{"compound": "SrCrFeP2", "space_group": "I-4m2", "method": "MS-PBEl", "net magnetic moment [μB/atom]": 0.69}
{"compound": "Co2Ag2Rh3", "space_group": "Cm", "system": "on the lattice of Co2Ag2Cu3", "method": "HSE06", "net magnetic moment [μB/atom]": 1.01}
{"compound": "Rb2CrCl2Br2", "space_group": "I4/mmm", "system": "spins ferromagnetic", "method": "MVS", "net magnetic moment [μB/atom]": 0.57}
{"compound": "LaCr2Si2", "space_group": "I4/mmm", "method": "BEEF-vdW", "net magnetic moment [μB/atom]": 0.00}
{"compound": "Fe", "space_group": "Fm-3m", "method": "rMS-RPBEl", "remark": "doubtful", "net magnetic moment [μB/atom]": 2.71, "lab value": "Fe (Im-3m): saturation moment per atom = 2.218 μB"}
{"compound": "MnIr2Ga", "space_group": "Fm-3m", "method": "AM05", "net magnetic moment [μB/atom]": 1.01}
{"compound": "GdAgS2", "space_group": "I41md", "method": "HSE06", "net magnetic moment [μB/atom]": 1.75}
{"compound": "CoNi4Ru2Al4", "space_group": "P3m1", "system": "+1.5% shear strain between [11-20] and [1-100]", "method": "r2SCAN", "net magnetic moment [μB/atom]": 0.32}